Calculated properties

Within r2SCAN molecular dynamics, the recoil ejection of SiF3 from the surface of reconstructed a-SiO2 surface with OH, further modified with 5.5 HF per nm² (SiF3 with 2 Si-O bonds to the surface given 23.74 eV of translational energy straight out along the normal, its Si starting 1.77 Å under the highest atom, single run in a 1.45 nm² cell at 0 K) (remark: a learned potential made the glass) is found to have a maximum substrate atom displacement at the moment of SiF3 escape of 2.25 Å. An In atom (neighbours O at 2.04, 2.08, 2.08 and 2.18 Å; H at 2.43 Å; nearest metal In at 2.99 Å; 2.21 Å from the defect) at an O vacancy holding one H (charge 0; as H on metal; the missing O was bonded to 3 In; nearest metals In at 2.1 Å, In at 2.1 Å, In at 2.2 Å, In at 3.1 Å and Zn at 3.5 Å) in amorphous In-Zn oxide (In:Zn = 5:1) was studied in LAK on r2SCAN geometries (remark: a learned potential made the glass; the structure isn't a minimum in HSE06; it may ionize in a larger cell; this form is never the stable one in HSE06), where its s-like net spin within the atom's PAW radius equals 0.023 electrons, its p-orbital spin population in the atom's PAW sphere equals 0.029 electrons and its local d spin magnetization in the PAW sphere equals 0.014 electrons. Within CCSD(T)//ωB97X-D3(BJ), the vapor-phase ligand metathesis of TaH2(CH3O)3 with BH3 giving TaH3(CH3O)2 and BH2OCH3 (remark: not checked against measurements) is found to have a ΔH_rxn at 298 K of -10.2 kJ/mol. Within r2SCAN+rVV10, the reaction GeH3SiH3(g) + H* → GeH3* + SiH4(g) (exchange with a surface group; the molecule's Ge atom gives one of its own H atoms to the leaving group, and takes the surface's) at a surface Si atom on H:Si(001)-2×1 (in-plane supercell area of 2.36 nm²) is found to have a zero-point vibrational energy (ZPVE) correction to the barrier from the adsorbed state of -0.07 eV, a ΔE_ZPE of the TS, referenced to infinitely separated reactants of -0.04 eV, a zero-point energy correction to the adsorption energy before reaction of 0.03 eV and a vibrational zero-point energy of the separated products relative to the separated reactants of -0.02 eV. V at the Mo Σ3 (112) symmetric tilt GB with [1-10] tilt axis (bcc) (energetically preferred site, 0.73 nm² of boundary area per solute atom) was studied in DFT-r2SCAN, where its distance from the V solute to the nearest Mo atom equals 2.69 Å, its V solute charge from Bader analysis equals 0.74 e and its Voronoi volume V_V of solute V equals 15.4 Å³. Within detailed balance with unit sticking on rev-vdW-DF2, CH3OH(ads) on HfSi(210) (Si-term., b < c < a) (remark: this method missed its lab check on binding energies) is found to have a log10 k_des (s⁻¹) at 200 °C of 4.5, a log10 k_des (s⁻¹) at 300 °C of 6.4 and a log10 k_des (s⁻¹) at 400 °C of 7.8. The magnesium–silicon complex (MgAl–SiAl) in theta-alumina (C2/m, No. 12) (charge 0, C1 symmetry, local vibrational mode: the only one, mainly a stretch of O-Si) was studied in DFT-r2SCAN (remark: its lab check passed, but had no case like this; may lie within the host's longitudinal optical band), where its change in harmonic wavenumber when the defect's silicon-28 atom is replaced by silicon-30 equals -11.3 cm^-1 and its Δω_harm (¹⁶O → ¹⁸O at an O site 1.61 Å from the defect Si) equals -25.5 cm^-1. The reaction Zn-O + H2S → Zn-SH + H-O of one molecule with one Zn-O bond in InGaZnO4 in the amorphous state (at one 1.97 Å bond picked for a low transition state and for a low product, with the attacked Zn bonded to 4 O, and the leaving O to 2 Zn and 2 In at angles of 84°, 113° and 166° to the bond) was studied in transition-state theory on r2SCAN+rVV10 (remark: not checked against measurements; a learned potential made the glass; other bonds change too; includes the molecule's move from another atom, where it may react more easily; the attacked bond doesn't fully break; no tunnelling or back reaction), where its common logarithm of the preexponential factor A in s⁻¹ (T = 25 °C, zero-point contribution included) equals 14.0, its common logarithm of the preexponential factor A in s⁻¹ (T = 400 °C, zero-point contribution included) equals 13.3 and its common logarithm of the preexponential factor A in s⁻¹ (T = 900 °C, zero-point contribution included) equals 13.1. Within r2SCAN+rVV10 on rescaled r2SCAN geometries, Cl migration by the interstitial mechanism in W (Pm-3n) (remark: not checked against measurements) is found to have a migration barrier for 3D diffusion without ZPE correction of 1.05 eV and an E_m for 3D diffusion (incl. r2SCAN ZPE) of 1.03 eV. the reaction CH3OH* → CH3* + OH* on Ir(211) precovered with 1.6 acac per nm² (1.82 nm² cell, acac: acetylacetonate) was studied in rev-vdW-DF2 (remark: this method missed its lab check on clean surfaces' barriers; the layer has a lower arrangement that the search missed; the barrier may be too high, as the path starts above the reactants' lowest state; the search may have missed a lower arrangement of the layer; the clean surface's cell may differ in width), where its ΔE_TS relative to the clean surface (gas-phase reference for both) equals 0.14 eV. A substitutional palladium impurity at the silicon site (PdSi) in beta-silicon nitride (P63/m, No. 176) (charge -1, spin 3/2, about Cs symmetry, nucleus: N with 3 Si at 1.72 to 1.73 Å, 4.49 Å from the atom with the most spin) was studied in r2SCAN on HSE06 geometries (remark: the ground state is unsure), where its ¹⁴N NQCC equals -2.16 MHz and its spin density integrated over the atom's Voronoi cell equals 0.028 electrons. Within LAK with a full core hole on r2SCAN geometries, an O atom (neighbours Ga at 1.86 Å (which has 4 O), Ga at 1.94 Å (3 O), Zn at 1.94 Å (4 O); 3.08 Å from the defect) at an O vacancy (charge 0; the missing O was bonded to 1 Ga and 2 Zn; nearest metals Ga at 1.4 Å, Zn at 1.6 Å, Zn at 2.2 Å, Ga at 3.1 Å and Ga at 3.5 Å) in amorphous Ga-Zn-O with Ga:Zn = 1:1 (broadening width 1 eV, energies corrected to reproduce the experimental peak in ZnO) (remark: not checked against measurements; a learned potential made the glass) is found to have an O K-edge XAS peak cross-section (1st of 2 peaks) of 0.98 Mb and an O K-edge XAS intensity at the top of peak 2 of 2 (as a cross section) of 0.87 Mb. Within DD-r2SCAN, the gallium–lithium complex (Ga_As–Li_i) in zinc-blende gallium arsenide (F-43m, No. 216) (most stable configuration of each charge state) (remark: the spin is unsure) is found to have a lowest of the three principal elastic dipole components, charge +1, Fermi level pinned to the VBM (positive = lattice dilation) of -0.3 eV, an elastic dipole tensor, middle principal component, q = +1, E_F at VBM, positive if the defect expands the lattice of 9.1 eV and a P_max(q = +1, E_F = E_VBM), largest eigenvalue of the elastic dipole tensor (positive = expansion) of 10.8 eV. The vacancy–hydrogen complex (Va_S–H_i) in zinc-blende ZnS (charge +1, C2v symmetry, local vibrational mode: the 2nd highest of 3, a bend or wag of H across its bonds to Zn and Zn) was studied in RPBE at r2SCAN's lattice, where its harmonic vibrational frequency (64-site supercell, single k-point) equals 805 cm^-1. Within HISS, a Si dangling bond (backed by one Ge, one O and one Si) with Sb in place of the Si near the interface of HfO2/SiO2 on Si0.5Ge0.5(001) strained to Si (0.6 Å into the Si0.5Ge0.5 from interface 1, the upper (001) face of Si0.5Ge0.5 against SiO2) (remark: one site in one model; one charge is only metastable; the same calculation in HSE06 missed its lab check) is found to have a defect transition level (0/-1) above E_V of Si0.5Ge0.5 of 1.50 eV, a defect transition level (0/-2) above E_V of Si0.5Ge0.5 of 1.37 eV and a defect transition level (-1/-2) above E_V of Si0.5Ge0.5 of 1.25 eV. Interstitial H (charge +1; 7.8 Å into the Si from the Si/SiO2 interface at the channel's lower face; nearest its centre are H at 0.0 Å, Si at 1.6 Å and Si at 1.6 Å) in a stack of Hf0.5Zr0.5O2/SiO2/Si(001) was studied in PBEsol on HSE06 geometries (remark: atoms' shifts narrowly missed their lab check; one small model of the interface), where its initial-state ΔBE(Si 2p) due to the defect (avg. of 2 atoms, 1.6 Å from defect center) equals 0.84 eV, its initial-state ΔBE(Si 2p) due to the defect (avg. of 3 atoms, 3.0 Å from defect center) equals 0.31 eV, its initial-state ΔBE(Si 2p) due to the defect (avg. of 3 atoms, 3.1 Å from defect center) equals 0.32 eV, its initial-state contribution to the defect-induced Si 2p binding-energy shift of an atom 3.8 Å from the defect's center equals 0.26 eV, its initial-state ΔBE(Si 2p) due to the defect (avg. of 3 atoms, 3.9 Å from defect center) equals 0.25 eV and its initial-state ΔBE(Si 2p) due to the defect (avg. of 3 atoms, 4.0 Å from defect center) equals 0.25 eV. A substitutional platinum impurity at the carbon site (PtC) in Mo2C (dimolybdenum carbide) (Pbcn, No. 60) (element-rich limits at μ_i = μ_i(pure element) or where a vacancy formation energy reaches zero, other compounds neglected) was studied in RPBE on r2SCAN geometries (remark: not checked against measurements), where its heat of solution of bulk platinum at the Mo-rich limit equals 4.54 eV and its heat of solution of bulk platinum at the C-rich limit equals 5.08 eV. Within HSE06 on r2SCAN geometries, a Zn atom (with a share of the trapped electrons; neighbours O at 1.98, 2.02 and 2.06 Å; nearest metal In at 2.55 Å; 1.66 Å from the defect) at an O vacancy holding one H (charge -1; as H on metal; the missing O was bonded to 2 In and 2 Zn; nearest metals Zn at 1.7 Å, In at 1.9 Å, Zn at 2.2 Å, In at 2.4 Å and Zn at 3.3 Å) in In-Ga-Zn oxide (amorphous, 3:1:1 metal atomic ratio) (remark: such values missed their lab check; a learned potential made the glass; it may ionize in a larger cell; metals trap two of the electrons, and in HSE06 such forms are almost never as stable as charge +1) is found to have a ⁶⁷Zn NQCC (C_Q) of 12.5 MHz and a quadrupolar asymmetry of 0.80. Within DFT-r2SCAN, a V_O centre in the near-interface region of the Al2O3/4H-SiC(0001) system (2.9 Å into the amorphous Al2O3 from interface 1, the Si face, (0001), of 4H-SiC against Al2O3, total charge +1, reaction: H in the O vacancy → the vacancy + H on a nearby anion) (remark: one path at one site in one model; not checked against measurements) is found to have a forward activation energy of 2.26 eV, a backward barrier of 1.04 eV and a reaction energy of 1.22 eV. the dissociation of adsorbed SiHF2 into adsorbed SiHF and F on the Co/Si-terminated CoSi2(110) surface was studied in optB88-vdW//rev-vdW-DF2 (remark: not checked against measurements), where its reaction energy relative to isolated adsorbed species, without coadsorbate interactions equals 0.33 eV. Within DFT-r2SCAN, amorphous Sn-Zn oxide (Sn:Zn = 1:2) (remark: a learned potential made the glass; this method missed its lab check) is found to have a density of 5.98 g/cm³. O_i near SiO2/4H-SiC on the polar (0001) and (0001̄) faces (model 3) (0.7 Å into the amorphous SiO2 from interface 1, the Si face, (0001), of 4H-SiC against SiO2, bonded to 1 C + 1 Si at charge +2, bonded to 2 Si at charge -2) was studied in HISS (remark: one site in one model; the same calculation in HSE06 missed its lab check), where its effective Hubbard correlation energy U of the defect at charge +1 equals -0.35 eV. Within DFT-PBEsol, ordered Co-for-Ru substitution (1 per 16 Ru sites) in Ru (ruthenium) (P63/mmc, No. 194) (neutral Ru15Co supercell, space group P-6m2, uniaxial tension along [0001], all other stress components relaxed) (remark: may be of another magnetic state) is found to have a true tensile stress at 1% strain of 5.77 GPa, a true tensile stress at 2.5% strain of 13.9 GPa, a true tensile stress at 5% strain of 26.0 GPa, a true tensile stress at 7.5% strain of 36.3 GPa, a true tensile stress at 8.8% strain of 40.4 GPa and a true tensile stress at 10% strain of 43.8 GPa. Within CCSD(T)//ωB97X-D3(BJ), the vapor-phase ligand metathesis of TaH2(CH3O)3 with SiH4 giving TaH3(CH3O)2 and SiH3OCH3 (remark: not checked against measurements) is found to have a ΔH_rxn at 298 K of 59.5 kJ/mol.